DFT results

formula, symmetry, case, method, remark, result, experiment
CdF3In, Pm-3m, on the lattice of InZnF3, DD-r²SCANH, -, calculated smallest direct gap 5.043 eV, -
sodium hexafluoroantimonate(V), R-3, -, PBE0@PBE, -, calculated smallest direct gap 8.572 eV, -
KHSe, R3m, -, DFT-HSE06, -, calculated smallest direct gap 3.803 eV, -
ordered Sr0.5Ca0.5Te, R3m, -, DFT (LDA), -, calculated smallest direct gap 2.171 eV, -
ZnN6, C2, "-2.4% biaxial strain in the (001) plane, other dimensions held", DSH, -, calculated smallest direct gap 6.576 eV, -
Mg5O7Zn2, I4/mmm, at 2.5 GPa, AM05, -, calculated smallest direct gap 3.595 eV, -
Ag4CsKRb2S4, C2/m, -1% biaxial strain in the (100) plane, DFT-PBEsol, -, calculated smallest direct gap 0.296 eV, -
RuGa2, Fddd, +2.25% biaxial strain in the (001) plane, DFT-HSE06, -, calculated smallest direct gap 1.478 eV, -
CaH6Mg2, P4/mmm, on the lattice of SrMg2H6, DFT-r2SCAN, -, calculated smallest direct gap 2.953 eV, -
Lu3TaO7, C2221, on the lattice of La3TaO7, SCAN+rVV10, -, calculated smallest direct gap 3.811 eV, -
strontium aluminum niobate, Fm-3m, -, DFT-PBEsol, -, calculated smallest direct gap 3.062 eV, -
NOP, P32, -, RS-DDH, -, calculated smallest direct gap 8.675 eV, -
GeLi2RaSe4, I-42m, -, DFT-HSE06, -, calculated smallest direct gap 2.454 eV, -
beryllium selenide, P-3m1, -, B3PW91, -, calculated smallest direct gap 5.570 eV, "BeSe (zincblende, F-43m): smallest direct gap 5.5 eV (direct gap at zone centre)"
CdI6Pb2, P-31m, -0.75% biaxial strain in the (0001) plane, GLLB-SC, -, calculated smallest direct gap 3.858 eV, -
MgZnS2, I-42d, +3% uniaxial strain along [110], DFT-HSE06, -, "calculated smallest direct gap 3.762 eV; energy relative to the unstrained cell 4.021 meV/atom; uniaxial stress, positive in tension 2.002 GPa", -
Al2As2BiIn, P3m1, -, mTASK, -, calculated smallest direct gap 0.754 eV, -
BiF4In, C2/c, on the lattice of LuInF4, DFT-r2SCAN, -, calculated smallest direct gap 2.184 eV, -
Li3S3Sc2Te3Y, P31m, +1.6% biaxial strain in the (10-10) plane, DFT-PBEsol, -, calculated smallest direct gap 1.350 eV, -
Cd3HgMgTe5, R3m, -, DFT-HSE06, -, calculated smallest direct gap 1.116 eV, -
CuI4Tl, I-4, -, TPSSh, -, calculated smallest direct gap 1.052 eV, -
At2CsFr, P4/mmm, +1.6% biaxial strain in the (001) plane, DFT (LDA), -, calculated smallest direct gap 2.296 eV, -
Al2SeSn, I-42d, +1% biaxial strain in the (110) plane, TM, -, calculated smallest direct gap 1.285 eV, -
1T-titanium(IV) sulfide, -, +1.12% shear strain between [11-20] and [1-100], SCAN+rVV10, doubtful: the gap is so narrow that the bands may be crossed or inverted, calculated smallest direct gap 0.586 eV, -
pseudocubic P4Si3, P-43m, -0.75% biaxial strain in the (110) plane, LMBJ, -, calculated smallest direct gap 0.812 eV, -
BeCd4Te6Zn, Cm, -, DFT-HSE06, -, calculated smallest direct gap 1.965 eV; hole mass (harmonic mean over directions) 0.289 m_e; shear modulus (Hill average) 18.71 GPa; Young's modulus (Hill average) 49.08 GPa; Poisson's ratio (Hill average) 0.312; longitudinal speed of sound in a polycrystal 3.484 km/s, -
RbNa2BN2, I4/mmm, on the lattice of KNa2BN2, DFT-HSE06, -, calculated smallest direct gap 3.905 eV, -
ordered GaSe0.5S0.5, P3m1, -, vdW-DF2, -, calculated smallest direct gap 0.392 eV, -
Na2O6SnTe, R3, -2% uniaxial strain along [0001], MGGAC, -, calculated smallest direct gap 3.901 eV, -
AgO4SbZn, I-4, -, DFT-HSE06, -, calculated smallest direct gap 2.463 eV; hole mass (harmonic mean over directions) 3.331 m_e, -
Cd2SnSSe2, P3m1, on the lattice of Cd2ZnSSe2, HLE17, -, calculated smallest direct gap 1.649 eV, -
Cu2GeS2Se, Imm2, -0.5% biaxial strain in the (001) plane, HISS, doubtful, calculated smallest direct gap 1.284 eV, -